Computed values

Compound & Symmetry & System & Method & Remark & Specific surface energy [J/m2] \\
\hline
CaAgCoAs2 & I-4m2 & (100) surface, 6.2 Å film & PW91 & doubtful: it includes the strain energy of another functional's geometry & 0.59 \\
LaPdGa3 & I-4m2 & (100) surface, 6.3 Å film & PET-OMat-S (machine-learned potential) & - & 0.93 \\
In4GaSb5 & Imm2 & (100) surface, 6.8 Å film & MACE-MPA-0 (machine-learned potential) & - & 0.40 \\
Ni3 Pd2 Pt1 Si3 & Amm2, No. 38 & (010) slab, 15.9 Å thick film & GGA-PBEsol & doubtful: it includes the strain energy of another functional's geometry & 2.13 \\
chalcopyrite CuAlSe2 & I-42d & (110) surface, 5.9 Å film & MACE-MPA-0 (machine-learned potential) & - & 0.34 \\
Cu1 La1 O1 S1 & P$\bar{6}$m2, No. 187 & (11$\bar{2}$0) slab, 8.0 Å thick film & GGA-PBE & - & 0.17 \\
ordered Hf$_{0.5}$Zr$_{0.5}$O$_{2}$ & P2$_{1}$, No. 4 & (001) slab, 10.5 Å thick film & AM05 & - & 2.57 \\
L12 Ni$_{3}$Fe & Pm$\bar{3}$m, No. 221 & (111) slab, 4.0 Å thick film & GGA-PBE & doubtful: it includes the strain energy of another functional's geometry & 1.97 \\
Nb2 P3 Ta1 & P$\bar{6}$m2, No. 187 & (11$\bar{2}$0) slab, 6.7 Å thick film & SevenNet-0 (machine-learned potential) & - & 1.88 \\
CoAl & R-3m & (10-11) surface, 7.0 Å film & CHGNet 0.3.0 (machine-learned potential) & - & 1.05 \\
thortveitite-type In$_{2}$Si$_{2}$O$_{7}$ & - & (110) slab, 5.2 Å thick film & SevenNet-l3i5+D3(BJ) (machine-learned potential) & - & 1.07 \\
NiAg & P-6m2 & (11-20) surface, 6.8 Å film & EAM (force field) & - & 1.20 \\
Nb2C & P-3m1 & (11-20) surface, 6.3 Å film & GGA-PBE & - & 3.05 \\
Au3 In1 & Pmmn, No. 59 & (100) slab, 9.4 Å thick film & GGA-PBE & doubtful: it includes the strain energy of another functional's geometry & 0.71 \\
Ag1 Co2 Na1 O4 & C2/m, No. 12 & (010) slab, 7.2 Å thick film & r²SCAN & doubtful: it includes the strain energy of another functional's geometry & 1.74 \\
As1 Sb1 Si1 Zn1 & R3m, No. 160 & (11$\bar{2}$0) slab, 6.1 Å thick film & PET-MAD-S 1.6 (machine-learned potential) & - & 0.66 \\
B1 Cs1 Se3 & P2$_{1}$/c, No. 14 & (001) slab, 11.8 Å thick film & GGA-PBEsol & - & 0.30 \\
Mo2 Ta1 W1 & Fm$\bar{3}$m, No. 225 & (110) slab, 9.0 Å thick film & GGA-PBE & doubtful: it includes the strain energy of another functional's geometry & 2.88 \\
B19 TiPt & Pmma, No. 51 & (100) slab, 11.6 Å thick film & PET-MAD-S 1.6 (machine-learned potential) & - & 1.91 \\
NbN & I41md & (110) surface, 7.1 Å film & rVV10 & doubtful: it includes the strain energy of another functional's geometry & 2.93 \\
S2 Se1 Zn3 & P3m1, No. 156 & (11$\bar{2}$0) slab, 5.8 Å thick film & PET-OMat-S (machine-learned potential) & - & 0.39 \\
NiAs-type ZrTe & - & (11$\bar{2}$0) slab, 7.4 Å thick film & GGA-PBEsol & - & 1.04 \\
Ca1 In1 & I4/mmm, No. 139 & (100) slab, 10.9 Å thick film & GGA-PBEsol & - & 0.93 \\
ordered Ta$_{0.5}$Nb$_{0.5}$N & Imm2, No. 44 & (100) slab, 8.8 Å thick film & GGA-PBE & doubtful: it includes the strain energy of another functional's geometry & 2.99 \\